We ran PBEsol on Ru3Cu2Co2 (C2/m) (on the lattice of Ru3Rh2Co2) and found that its net magnetic moment μ is 0.41 μB/atom.
When AgFeSnSe4 (Imma) ((001) biaxial strain, ε = +2%) is calculated with SevenNet-0 (machine-learned potential), the average volume per atom is 23.4 Å³/atom.
We ran PBEsol on Co3Ga (I4/mmm) and found that its ρ is 9.200 g cm⁻³, its mean nearest-neighbour distance is 2.482 angstrom, its length of lattice vector a is 3.617 angstrom and its mean Co-site bond distance (CN = 12) is 2.508 angstrom.
We ran MN12-L on Ag4HF3 (Pm-3m) and found that its directionally averaged hole effective mass (harmonic mean) is 0.618 m_e.
When BaLa2MgS5 (I4/mcm) is calculated with PET-OMat-S (machine-learned potential), the K0 is 55 GPa.
When Fe2ZrGa2 (I4/mmm) is calculated with r²SCAN, the net magnetic moment μ is 0.94 μB/atom.
When URhSn5 (P4/mmm) is calculated with LDA, the calculated electronic band gap is 0.00 eV.
When Cs2FeBrF6 (I4/mmm) (opposite spins on successive (101) layers) is calculated with HSE06, the maximum site-projected spin moment is 4.319 Bohr magnetons.
We ran rVV10 on V2TiWS8 (Pmm2) and found that its net magnetic moment μ is 0.09 μB/atom.
We ran MACE-MPA-0 (machine-learned potential) on CdSeO4 (cadmium selenate) (Pmn21) and found that its average volume per atom is 14.3 Å³/atom.
We ran HSE12s on Sc3Au2Hg (P4/mmm) and found that its density of electronic states g(E) within roughly 0.2 eV on either side of the Fermi level is 0.459 states/eV per atom.
When Ba2Pd4AuSb3 (P-4m2) is calculated with optPBE-vdW, the average volume per atom is 24.7 Å³/atom.
When V3PtB4 (Pmmm) is calculated with PBEsol, the density of electronic states g(E) within roughly 0.2 eV on either side of the Fermi level is 0.801 states/eV per atom.
When Y3CoO (P4/mbm) is calculated with LAK, the calculated electronic band gap is 0.00 eV.
When In3AlSb3P (P3m1) is calculated with r²SCAN, the ρ is 5.092 g cm⁻³, the mean nearest-neighbour distance is 2.678 angstrom, the length of lattice vector a is 4.441 angstrom, the length of lattice vector c is 14.66 angstrom and the mean first-shell distance ⟨R⟩ for the Sb site is 2.755 angstrom.
When MoAlGe (I4mm) is calculated with PET-OMat-S (machine-learned potential), the enthalpy of formation is -0.18 eV per atom.